HfZrO4 in Cmmm, La on Hf's site / DFT-r2SCAN / no. of unpaired electrons for defect charge 0 1 / no. of unpaired electrons for defect charge -1 0.0
bixbyite In2O3, complex of Si on the In site and H in an interstitial position, charge +2, on the In site with 6 O at 2.13 to 2.23 Å / DFT-r2SCAN / Bader charge on a single O atom at 1.0 Å from the defect centre -1.33 e / Bader charge on a single O atom at 2.0 Å from the defect centre -1.49 e / average Bader charge of 2 O atoms 2.2 Å from the defect center -1.48 e / average Bader charge of 2 In atoms 2.3 Å from the defect center 1.94 e / Bader charge on a single In atom at 2.4 Å from the defect centre 1.94 e / Bader charge on a single O atom at 3.3 Å from the defect centre -1.30 e
a-HfO2/a-In3GaZn2O8 interface with a nearby oxygen vacancy, 2.0 Å into the amorphous HfO2 from interface 1 / TASK (remark: one site in one model; shallow levels aren't counted; a lower structure may be missing) / thermodynamically stable charge state for all Fermi levels in the gap of amorphous In3GaZn2O8 2 e
the reaction H2* + O* → OH* + H* on Si-terminated Mo3Si(110) / RPBE//rev-vdW-DF2 / activation energy relative to the separately adsorbed reactants 0.49 eV
ZrO2:B (12.5 cat%) in the monoclinic P21/c phase with compensating V_O on 3.12% of sites, stress-free, one quasi-random Zr28B4O62 cell / DFT-r2SCAN (remark: not checked against measurements) / tr(ε∞)/3 4.52
surface reaction Al(CH2CHCH2)I2_ads → AlI2_ads + CH2CHCH2_ads at the Al/Co-terminated (110) surface of CoAl / harmonic transition-state theory on r²SCAN+rVV10//rev-vdW-DF2 (remark: the same calculation in rev-vdW-DF2 missed its lab check on barriers; only an estimate, as no saddle converged; the slab's lower magnetic state isn't used) / reactive sticking coefficient at 300 °C (log10) 0.0
substitutional W at the Ni site 2.1 Å below the Al/Ni-terminated NiAl(110) surface / RPBE on rescaled rev-vdW-DF2 geometries (remark: the same calculation in rev-vdW-DF2 missed its lab check on pure metals) / ΔE for host + W(s) → host with W replacing one Ni + Ni(s, ferromagnetic) 2.57 eV / E_seg (vs. equivalent site 4.2 Å deep, negative when this site is preferred) 0.24 eV
monoclinic InGaZnO4 in P2/m, Al on the Ga site, Ga and Zn ordered in rows, charge 0 / DFT-r2SCAN / average Bader charge of 4 Zn atoms 3.3 Å from the defect center 1.33 e / Bader charge on a single In atom at 3.6 Å from the defect centre 1.94 e / average Bader charge of 2 O atoms 3.9 Å from the defect center -1.30 e
zinc blende GaAs, Cu on the Ga site, charge -2 / DFT-PBEsol / onsite force constant Φii of the copper atom along any direction 7.0 eV/Å²
Cu2O(100) slab with 5.6 bridge-bonded OH per nm² (native Cu oxide model), reaction O-H* + MoO2Br2 → O-MoOBr2(OH)*, 1.43 nm² cell / rev-vdW-DF2//r²SCAN+rVV10 (remark: r2SCAN+rVV10 missed its lab check on barriers; an electron probably moves on adsorption; its electronic state is in doubt) / activation barrier from the adsorbed state 1.05 eV
gas-phase dissociation Si(iPr)Cl3⁺ → SiCl3 + iPr⁺ / ωB97M-V//ωB97X-D3(BJ) (remark: not checked against measurements) / dissociation energy D_0 1.31 eV
(10-10)-oriented GaN with one Ga–NH2 bond per surface Ga and one N–H bond per surface N, etch step *Ga + *NH2 + HF(g) → *Ga-F + NH3(g) (HF turning NH2 into NH3), 0.99 nm² cell / r²SCAN+rVV10 / newly formed Ga–F bond distance in the product state 1.82 Å
O vacancy near the (11-20)-oriented 4H-SiC/SiO2 interface, 0.6 Å into the amorphous SiO2 from interface 2, at a site bonded to 1 C + 1 Si / TASK (remark: one site in one model; the same calculation in HSE06 missed its lab check) / position of the +1/0 charge transition level relative to the valence-band maximum of 4H-SiC 0.42 eV
free-standing (110) film of 14 cation layers cut from zinc blende (F-43m) ZnO, indexed on a 4.5 × 4.5 × 4.5 Å cell, bare / one-shot HSE06 on r²SCAN+rVV10 orbitals and geometries (remark: not checked against measurements; the k-mesh can miss a band edge) / IP (average of both sides) 7.18 eV / χ (mean of both faces) 4.65 eV / calculated Eg (counting any surface states) 2.5 eV
gaseous 1,4-di-tert-butyl-1,4-diazabutadiene (tBu-dad), C atom (bonded to H, N and C; one of 2 alike), isolated molecule / PBEsol ΔSCF on r²SCAN+rVV10 geometries / binding energy Eb of the carbon 1s level with respect to the vacuum level on a scale anchored to one measured peak 291.15 eV / XPS chemical shift of C 1s vs. C bonded to 4 H in CH4(g) 0.31 eV
non-crystalline SiO2 carrying 4.1 Si-CH3 terminations per nm² of surface, surface Si atom (bonded to 2 O and C, and to F of the adsorbate; 1.9 Å below the adsorbate-free surface's top heavy atom) beside reacted F2 (split into F (on Si) and CH3F (with CH3 from the slab, with no bond to the surface)), coverage 0.69 per nm² / r²SCAN ΔSCF on r²SCAN+rVV10 geometries (remark: its lab check passed, but had no case like this; one small patch, and a learned potential made the glass; other products may be lower) / Si 2p3/2 core ionization energy (relative to the vacuum level of the surface with no adsorbate, calibrated using one experimental peak) 107.72 eV / Si 2p3/2 CLS relative to the substrate component -0.37 eV / Si 2p3/2 BE shift from the substrate line (initial-state part only) -0.49 eV / Si 2p3/2 final-state shift vs. the substrate line 0.12 eV